First-principles data

r2SCAN run on orthorhombic Ba2AuGe3 (space group Fmmm, No. 69) finished: Au Bader charge = -0.90 e